{"compound": "GaAs:Se (F-43m, N_Se = 6.9×10²⁰ cm⁻³, 3.12% of As sites)", "system": "periodic dopants in charge state q = 0, undoped lattice parameters from r2SCAN, w/o SOC", "method": "TASK on r²SCAN geometries", "remark": "not checked against measurements", "number of delocalised electrons contributed per dopant": 1}
{"compound": "dehydrated a-SiO2 surface carrying free OH groups (1.4 per nm²) alongside strained, exposed Si atoms", "system": "surface Si atom (bonded to 4 O, and to N of the adsorbate; 1.4 Å below the adsorbate-free surface's top heavy atom) beside intact adsorbed SiH3(NiPr2), surface coverage 0.69 nm⁻²", "method": "PBEsol ΔSCF on r²SCAN+rVV10 geometries", "remark": "its lab check passed, but had no case like this; one small patch, and a learned potential made the glass; the surface is metastable, as it has a lower form; at best metastable, as a reacted form is lower", "Si 2p3/2 BE (vs. E_vac of the adsorbate-free surface, one-point calibration to experiment) [eV]": 108.79, "Si 2p3/2 chemical shift referenced to the substrate's own Si 2p3/2 line [eV]": 0.22}
{"compound": "bond scission of adsorbed SiH2F that gives SiH2* and F* on molybdenum (110)", "method": "rev-vdW-DF2", "breaking F-Si bond distance at the TS [Å]": 2.25, "magnitude of the imaginary vibrational wavenumber at the saddle point, slab kept rigid [1/cm]": 201, "Bader charge on the adsorbate in the transition state (net) [e]": -0.82, "zero-point energy correction to the forward activation energy [eV]": 0.03}
{"compound": "hydroxylated wurtzite ZnO(0001), with 5.6 bridging OH per nm²", "system": "surface Zn atom (bonded to 3 O, and to Cl of the adsorbate; 1.3 Å below the adsorbate-free surface's top heavy atom) beside reacted SiMe3Cl (split into C3H9Si (on O) and Cl (on Zn)), coverage 0.92 per nm²", "method": "r²SCAN on r²SCAN+rVV10 geometries", "remark": "the slab has an unscreened polarization field; other products may be lower", "Bader charge on Zn in the ground state [e]": 1.25, "q_Bader(Zn) with the core hole (hole charge included) [e]": 1.82}
{"compound": "amorphous InGaZnO_x (In/Ga/Zn molar ratio 1/1/2)", "system": "O atom (bonded to 3 In and 1 Zn; 2.64 Å from the defect) at interstitial H (charge -1; as a hydroxyl; nearest metals Ga at 2.3 Å, Zn at 2.4 Å, Zn at 2.5 Å, Ga at 2.6 Å and In at 2.8 Å)", "method": "r2SCAN", "remark": "not checked against measurements; a learned potential made the glass; metals trap two of the electrons, and in HSE06 such forms are almost never as stable as charge +1; includes a lasting rearrangement of the glass; without the cell's charged background, about 0.2 eV higher per unit of positive charge; with the core hole its sign may differ", "initial-state O 1s binding energy relative to the average for oxygen in the defect-free film [eV]": -0.38, "initial-state O 1s core-level binding energy shift relative to the same atom in the defect-free structure [eV]": -0.17}
{"compound": "W adatom on freestanding pristine h-BN monolayer, biaxially stretched by 2%", "system": "relaxed adsorption geometry", "method": "r²SCAN+rVV10", "remark": "this method missed its lab check", "absolute out-of-plane displacement from the sheet mid-plane [Å]": 2.64}
{"compound": "bare RuAl (110) substrate", "system": "surface Ru atom (bonded to 6 Al and 4 Ru, and to Hf and I of the adsorbate; 0.1 Å above the adsorbate-free surface's top heavy atom; one of 2 alike) beside intact adsorbed HfI4, surface coverage 1.00 nm⁻²", "method": "r²SCAN ΔSCF on r²SCAN+rVV10 geometries", "remark": "its lab check passed, but had no case like this; partly dissociated, with a bond stretched by over 18%", "Ru 3d5/2 chemical shift referenced to the substrate's own Ru 3d5/2 line [eV]": 0.36, "initial-state contribution to the Ru 3d5/2 core-level shift relative to the substrate peak [eV]": 0.29, "final-state (screening) contribution to the Ru 3d5/2 binding energy shift from the substrate line [eV]": 0.07}
{"compound": "TiO2 in its anatase form", "system": "(001) epitaxial film at a biaxial misfit strain of -0.5%, I41/amd phase", "method": "DD-PBE0 on r²SCAN+rVV10 geometries", "remark": "not checked against measurements", "computed band-gap energy [eV]": 3.55}
{"compound": "amorphous Al2O3 with a surface OH density of 7.2 nm⁻²", "system": "surface O atom (bonded to H and Al, and to Ga of the adsorbate; level with the adsorbate-free surface's top heavy atom) beside intact adsorbed GaCl3, surface coverage 0.90 nm⁻²", "method": "r²SCAN ΔSCF on r²SCAN+rVV10 geometries", "remark": "its lab check passed, but had no case like this; one small patch, and a learned potential made the glass; the surface is metastable, as it has a lower form; a bond of the surface opens", "O 1s BE (vs. E_vac of the adsorbate-free surface, one-point calibration to experiment) [eV]": 538.08, "O 1s chemical shift referenced to the substrate's own O 1s line [eV]": 2.05, "initial-state contribution to the O 1s core-level shift relative to the substrate peak [eV]": 1.39, "final-state (screening) contribution to the O 1s binding energy shift from the substrate line [eV]": 0.66}
{"compound": "gas-phase reaction Cd(NMe2)2 → CdH(NMe2) + MeN=CH2", "method": "PBE0-D3(BJ)", "absolute value of the TS imaginary frequency [1/cm]": 817, "transition-state C-H bond length (bond being broken) [Å]": 1.515, "transition-state Cd-N bond length (bond being broken) [Å]": 2.297, "interatomic distance between cadmium and hydrogen in the transition state, for the bond that forms [Å]": 1.874}
{"compound": "amorphous Si3N4 surface with 4.3 NH2 and 4.3 NH groups per nm²", "system": "surface Si atom (bonded to 3 N, and to N of the adsorbate; 1.3 Å below the adsorbate-free surface's top heavy atom) beside intact adsorbed Hf(NMe2)4, surface coverage 0.86 nm⁻²", "method": "r²SCAN on r²SCAN+rVV10 geometries", "remark": "one small patch, and a learned potential made the glass; the surface is metastable, as it has a lower form; a bond of the surface opens", "Bader charge on Si in the ground state [e]": 3.05, "q_Bader(Si) with the core hole (hole charge included) [e]": 2.95}
{"compound": "aqueous [NbO(O2)2(H2O)2]⁻ ion", "system": "roughly pentagonal bipyramidal, singlet, ligand bound by 4 O; ligand, in any protonation state: peroxide", "method": "B3LYP-D4/C-PCM with no outer waters", "harmonic wavenumber of the highest-frequency mode [1/cm]": 3841}